{"formula": "P-4m2 phase of Si3Ge with tellurium substituted for 6.25% of its germanium atoms (7.5×10²⁰ dopants per cm³)", "case": "periodically doped ordered alloy, neutral impurities, r2SCAN cell parameters from before doping, excluding SOC", "xc": "r2SCAN", "remark": "not checked against measurements", "EF − EC (rigid-band approximation, undoped host at the same electron concentration) [eV]": 0.539, "rigid-band density of states at the Fermi level of the undoped host at the same electron concentration [per eV per cm³]": 7e+21}
{"formula": "Ta-doped InGaZnO4 (R3m, 6.25% of In sites, 7.7×10²⁰ cm⁻³)", "case": "periodically doped crystal, Ga and Zn segregated by layer, neutral dopants, cell held at the pristine r2SCAN size and shape, no spin-orbit interaction", "xc": "LAK on r²SCAN geometries", "remark": "not checked against measurements; the Fermi level is uncertain", "penetration of the Fermi level into the conduction band [eV]": 1.344}
{"formula": "Sb-substituted SiGe (F-43m, 1.56% Sb occupancy on the Ge site, 3.7×10²⁰ cm⁻³)", "case": "periodically doped ordered alloy, neutral impurities, r2SCAN cell parameters from before doping, excluding SOC", "xc": "TASK on r²SCAN geometries", "remark": "not checked against measurements", "EF − EC (rigid-band approximation, undoped host at the same electron concentration) [eV]": 0.148, "rigid-band density of states at the Fermi level of the undoped host at the same electron concentration [per eV per cm³]": 3.6e+21}
{"formula": "P63mc 4H-SiC with 6.25% N occupancy of the C sublattice (3.0×10²¹ cm⁻³)", "case": "uncharged dopants in a regular array, each on a quasi-cubic site next to 4 silicon atoms, r2SCAN lattice as before doping, 3m symmetry at the dopant, SOC ignored", "xc": "r2SCAN", "remark": "not checked against measurements; another form is close in energy, and other methods may prefer it", "Fermi level relative to the conduction band minimum of the undoped host at the same electron concentration with a jellium background [eV]": 0.546}
{"formula": "Ga-substituted ZnO (P63mc, Zn-site dopant fraction 6.25%, dopant concentration 2.6×10²¹ cm⁻³)", "case": "neutral dopants in a periodic supercell, undoped r2SCAN lattice parameters, without SOC", "xc": "LAK on r²SCAN geometries", "remark": "not checked against measurements", "penetration of the Fermi level into the conduction band [eV]": 1.736}
{"formula": "SiGe (F-43m) with Sb on 1.56% of the Si sites (3.7×10²⁰ cm⁻³)", "case": "ordered alloy, periodic array of neutral dopants, at the undoped r2SCAN lattice, no spin-orbit coupling", "xc": "LAK on r²SCAN geometries", "remark": "not checked against measurements", "EF − EC (rigid-band approximation, undoped host at the same electron concentration) [eV]": 0.145, "rigid-band density of states at the Fermi level of the undoped host at the same electron concentration [per eV per cm³]": 3.9e+21}
{"formula": "3C-SiC (space group F-43m) doped with 1.8×10²¹ cm⁻³ Sb occupying 3.7% of the Si sites", "case": "neutral dopants in a periodic supercell, undoped r2SCAN lattice parameters, without SOC", "xc": "LAK on r²SCAN geometries", "remark": "not checked against measurements", "EF − EC (rigid-band approximation, undoped host at the same electron concentration) [eV]": 0.694, "rigid-band density of states at the Fermi level of the undoped host at the same electron concentration [per eV per cm³]": 4.4e+21}
{"formula": "R3m InGaZnO4 with 11.1% of the Zn atoms replaced by Zr (1.4×10²¹ cm⁻³)", "case": "periodically doped crystal, Ga and Zn segregated by layer, neutral dopants, cell held at the pristine r2SCAN size and shape, no spin-orbit interaction", "xc": "LAK on r²SCAN geometries", "remark": "not checked against measurements", "penetration of the Fermi level into the conduction band [eV]": 1.793}
{"formula": "Si3Ge (P-4m2) with As on 3.12% of the Ge sites (3.8×10²⁰ cm⁻³)", "case": "ordered alloy, periodic array of neutral dopants, at the undoped r2SCAN lattice, no spin-orbit coupling", "xc": "LAK on r²SCAN geometries", "remark": "not checked against measurements; the sampled k-points may miss some valleys", "Fermi level relative to the conduction band minimum of the undoped host at the same electron concentration with a jellium background [eV]": 0.266}
{"formula": "4H-SiC (P63mc) with N on 2.08% of the C sites (1.0×10²¹ cm⁻³)", "case": "periodic array of neutral dopants, site beside 4 Si (quasi-cubic), at the undoped r2SCAN lattice, site symmetry 3m, no spin-orbit coupling", "xc": "LAK on r²SCAN geometries", "remark": "not checked against measurements; another form is close in energy, and other methods may prefer it", "penetration of the Fermi level into the conduction band [eV]": 0.343}
{"formula": "Hf-doped InGaZnO4 (R3m, 6.25% of Zn sites, 7.7×10²⁰ cm⁻³)", "case": "periodically doped crystal, Ga and Zn segregated by layer, neutral dopants, cell held at the pristine r2SCAN size and shape, no spin-orbit interaction", "xc": "r2SCAN", "remark": "not checked against measurements", "penetration of the Fermi level into the conduction band [eV]": 1.403}
{"formula": "SnO2 (P42/mnm) with a substitutional bromine concentration of 1.1×10²¹ cm⁻³ (2.08% of the oxygen positions)", "case": "periodic array of neutral dopants, at the undoped r2SCAN lattice, site symmetry m, no spin-orbit coupling", "xc": "LAK on r²SCAN geometries", "remark": "not checked against measurements; another form is close in energy, and other methods may prefer it", "EF − EC (rigid-band approximation, undoped host at the same electron concentration) [eV]": 1.250, "rigid-band density of states at the Fermi level of the undoped host at the same electron concentration [per eV per cm³]": 1.8e+21}
{"formula": "S-substituted InP (F-43m, 3.12% S occupancy on the P site, 6.1×10²⁰ cm⁻³)", "case": "ordered neutral dopants, r2SCAN+rVV10 lattice parameters of the pristine host, spin-orbit coupling neglected", "xc": "TASK on r²SCAN geometries", "remark": "not checked against measurements", "EF − EC (rigid-band approximation, undoped host at the same electron concentration) [eV]": 0.734, "rigid-band density of states at the Fermi level of the undoped host at the same electron concentration [per eV per cm³]": 4e+21}
{"formula": "ZnO (P63mc) with Si on 2.78% of the Zn sites (1.2×10²¹ cm⁻³)", "case": "periodic array of neutral dopants, at the undoped r2SCAN lattice, no spin-orbit coupling", "xc": "LAK on r²SCAN geometries", "remark": "not checked against measurements", "EF − EC (rigid-band approximation, undoped host at the same electron concentration) [eV]": 1.645, "rigid-band density of states at the Fermi level of the undoped host at the same electron concentration [per eV per cm³]": 3.1e+21}
{"formula": "Si-substituted GaN (P63mc, Ga-site dopant fraction 6.25%, dopant concentration 2.7×10²¹ cm⁻³)", "case": "neutral dopants in a periodic supercell, undoped r2SCAN lattice parameters, without SOC", "xc": "r2SCAN", "remark": "not checked against measurements", "EF − EC (rigid-band approximation, undoped host at the same electron concentration) [eV]": 1.883, "rigid-band density of states at the Fermi level of the undoped host at the same electron concentration [per eV per cm³]": 3.7e+21}
{"formula": "GaN (P63mc) with Te on 2.78% of the N sites (1.2×10²¹ cm⁻³)", "case": "periodic array of neutral dopants, at the undoped r2SCAN lattice, no spin-orbit coupling", "xc": "r2SCAN", "remark": "not checked against measurements", "EF − EC (rigid-band approximation, undoped host at the same electron concentration) [eV]": 1.338, "rigid-band density of states at the Fermi level of the undoped host at the same electron concentration [per eV per cm³]": 2e+21}